DFT results

## In$_2$Sc$_4$N in Cmmm, No. 65
r²SCAN+rVV10 results
crystal density: 5.27 g/cm³
cohesive energy per atom: 4.88 eV atom⁻¹
N(E$_F$): 0.575 per eV per atom

## trilithium arsenide (Li$_3$As) in P6$_3$/mmc, No. 194
r2SCAN meta-GGA results
crystal density: 2.49 g/cm³
E$_{compound}$ − E$_{competing}$ phases: -115 meV per atom
cohesive energy per atom: 2.72 eV atom⁻¹
measured: density 2.45 g/cm³ (Na3As type, X-ray density)

## Y2GeSe4 in Fd-3m
r²SCAN+rVV10 results
crystal density: 4.68 g/cm³
E$_{compound}$ − E$_{competing}$ phases: 91 meV per atom
cohesive energy per atom: 4.90 eV atom⁻¹

## SnMgAg$_2$SeS$_3$ in Cm, No. 8
r²SCAN+rVV10 results
crystal density: 4.56 g/cm³
E$_{compound}$ − E$_{competing}$ phases: 61 meV per atom
cohesive energy per atom: 3.56 eV atom⁻¹

## ZrHf$_2$C$_2$ in C2/m, No. 12
r2SCAN meta-GGA results
crystal density: 10.33 g/cm³
E$_{compound}$ − E$_{competing}$ phases: -1 meV per atom
cohesive energy per atom: 7.68 eV atom⁻¹
N(E$_F$): 0.35 per eV per atom

## Tm2GaGe in #11
r2SCAN meta-GGA results
crystal density: 9.07 g/cm³
E$_{compound}$ − E$_{competing}$ phases: -5 meV per atom
N(E$_F$): 0.56 per eV per atom

## NbTi$_3$C$_4$ in R$\bar{3}$m, No. 166
r2SCAN meta-GGA results
crystal density: 5.66 g/cm³
E$_{compound}$ − E$_{competing}$ phases: 13 meV per atom
cohesive energy per atom: 7.27 eV atom⁻¹
N(E$_F$): 0.24 per eV per atom

## La$_7$TeBr$_{12}$ in R$\bar{3}$, No. 148
r²SCAN+rVV10 results
crystal density: 4.89 g/cm³
E$_{compound}$ − E$_{competing}$ phases: 66 meV per atom
cohesive energy per atom: 4.48 eV atom⁻¹
N(E$_F$): 0.12 per eV per atom

## monoclinic yttrium oxide hydroxide
r2SCAN meta-GGA results
crystal density: 4.58 g/cm³
E$_{compound}$ − E$_{competing}$ phases: -25 meV per atom
cohesive energy per atom: 5.90 eV atom⁻¹

## Ir$_3$Ti$_2$Li in P4/mmm, No. 123
r2SCAN meta-GGA results
crystal density: 13.48 g/cm³
E$_{compound}$ − E$_{competing}$ phases: -9 meV per atom
cohesive energy per atom: 6.21 eV atom⁻¹
N(E$_F$): 0.30 per eV per atom

## WC-type hafnium monosulfide in P$\bar{6}$m2, No. 187
r2SCAN meta-GGA results
crystal density: 10.21 g/cm³
E$_{compound}$ − E$_{competing}$ phases: -149 meV per atom
cohesive energy per atom: 6.35 eV atom⁻¹
N(E$_F$): 0.06 per eV per atom

## Zr$_2$Y$_2$N$_3$ in C2/m, No. 12
DFT (PBEsol) results
crystal density: 6.32 g/cm³
E$_{compound}$ − E$_{competing}$ phases: 17 meV per atom
N(E$_F$): 0.36 per eV per atom